crystal & symmetry & system & theory & result \\
\hline
(10$\bar{1}$3) Ru$_{2}$B$_{3}$ surface & P6$_{3}$/mmc, no. 194 & - & r²SCAN & surface energy 2.88 J/m2 \\
Er$_{5}$Au$_{2}$Bi & I4/mcm, no. 140 & - & r²SCAN+rVV10 & shear modulus 29 GPa; elastic modulus 77 GPa \\
Cu3Au-type MnZn$_{3}$ & - & - & r²SCAN & shear modulus 60 GPa; elastic modulus 149 GPa \\
Pr$_{7}$P$_{5}$Te & Cmcm, no. 63 & - & r²SCAN & bulk elastic modulus 67 GPa \\
Ca$_{2}$BiO$_{2}$(AsO$_{4}$) & Cmc2$_{1}$, no. 36 & (010) slab & r²SCAN & surface energy 0.62 J/m2 \\
Pt$_{9}$Zn$_{2}$Sb & P4/mmm, no. 123 & - & r²SCAN & bulk elastic modulus 227 GPa \\
TaVO5 & P4/n & - & HSE & calculated E$_{gap}$ 3.32 eV \\
Li$_{2}$HgSiO$_{4}$ & I$\bar{4}$2m, no. 121 & - & HSE & calculated minimum direct energy gap 3.79 eV \\
KInTe$_{2}$ & I4/mcm, no. 140 & - & r²SCANh & calculated E$_{gap}$ 1.88 eV \\
LuRh$_{2}$Tl & Fm$\bar{3}$m, no. 225 & - & r²SCAN & atomic volume 17.7 Å³ per atom \\
Y2IrO6 & P321 & neutral O vacancy & r²SCAN & change in total cell magnetization due to one vacancy 1.99 Bohr magnetons \\
bixbyite In$_{2}$O$_{3}$ & Ia$\bar{3}$, no. 206 & Zn replacing In & the study of a defect in DD-RSH-CAM (with r²SCAN's lattice and size correction) & DD-RSH-CAM donor transition level below the conduction band minimum 1.68 eV; acceptor charge transition level (CTL) of the defect above E$_{V}$ in DD-RSH-CAM 2.02 eV; depth of the deepest CTL from the closest band edge (DD-RSH-CAM functional) 1.68 eV \\
NbIrTe$_{4}$ & P2/m, no. 10 & non-spin-polarized & r²SCAN+rVV10 & ρ$_{calc}$ 8.08 g/cm^3; E$_{coh}$ per atom 4.35 eV per atom; density of states at the Fermi level 0.313 per eV per atom \\
La$_{2}$PBr$_{2}$ & P$\bar{3}$m1, no. 164 & - & vdW-DF3-opt2 & calculated E$_{gap}$ 0.00 eV \\
Ti2Ga5 & P4/mbm & (111) surface & r²SCAN & surface energy 1.53 J/m2 \\
Ti$_{2}$VO$_{5}$ & C2/c, no. 15 & - & r²SCAN+U+rVV10 & bulk elastic modulus 194 GPa \\